Simulation summary

Formula & Space group & Case & lab value & Functional & Remark & Result \\
\hline
CuZn5Ga4 & R-3m & - & - & SevenNet-l3i5 (machine-learned potential) & doubtful: it relaxed to a cell whose proportions differ from the given one's by over 8% & enthalpy of formation 0.02 eV per atom \\
C6H12Se2 & P-1, triclinic & - & - & r2SCAN+D3(BJ) & - & volume 10.4 Å³ per atom \\
4H-Ge & P63/mmc & +4.5% shear strain between [11-20] and [1-100] & - & HSE06 & - & theoretical direct band gap 0.302 eV \\
Ni2TiSi3 & R3m, rhombohedral & at 3 GPa & - & PBEsol & - & mean density of states in a window of roughly ±0.2 eV centred on EF 0.289 states/eV per atom \\
Al4Te3S3 & Cm, monoclinic & - & - & vdW-DF-C09 & - & theoretical VBM–CBM gap 2.21 eV \\
CePd2Zn3 & P6/mmm & on the lattice of CeFe2Zn3 & - & MS-B86bl & - & magnetization M 0.14 Bohr magnetons per atom \\
In2Au3Pd3 & Pmmm, orthorhombic & - & - & MACE-MPA-0 (machine-learned potential) & - & volume 17.5 Å³ per atom \\
Sn2Hf2S5Se3 & P3m1, trigonal & - & - & TM & - & theoretical direct band gap 1.506 eV \\
ZrHfCSi & R3m, rhombohedral & - & - & SevenNet-l3i5 (machine-learned potential) & - & elastic constant C44 90.14 GPa; VRH Poisson's ratio 0.284; longitudinal sound velocity vl (polycrystalline) 5.764 km s⁻¹; aggregate shear-wave velocity VS 3.167 km s⁻¹; θD from elastic constants 416.9 K \\
Ga2La & P6/mmm, hexagonal & - & a = 4.329 Å (hexagonal) & PBEsol & - & density ρ 6.672 g/cm³; ⟨dNN⟩ 2.745 Å; unit-cell edge length a 4.274 Å; c-axis length 4.380 Å; average nearest-neighbor distance at the 12-coordinate La site 3.299 Å \\
VBaAsO6 & P312, trigonal & - & - & HSE06 & - & theoretical direct band gap 2.949 eV \\
Cu2GaAlS4 & I-4 & +1.5% uniaxial strain along [110] & - & HSE06 & - & theoretical VBM–CBM gap 2.60 eV \\
Mo2WS2Se4 & Cm, monoclinic & - & - & PET-OMAD-S+D3(BJ) (machine-learned potential) & - & enthalpy of formation -0.80 eV per atom \\
Y4Co4InGa & C2 & no spin & - & r2SCAN & - & unit-cell edge length a 9.467 Å; unit cell dimension b 5.391 Å; c-axis length 7.684 Å; density ρ 6.792 g/cm³; ⟨dNN⟩ 2.544 Å \\
PtNb & P2/m, monoclinic & - & - & BEEF-vdW & - & reflectance (589 nm) 60.72 %; refractive index at 589 nm 3.398; extinction coefficient at 589 nm 3.906; refractive index at 193 nm 1.470; extinction coefficient at 193 nm 2.448 \\
monoclinic NbAlO4 & C2/m, monoclinic & - & - & HSE06 & - & theoretical VBM–CBM gap 5.22 eV \\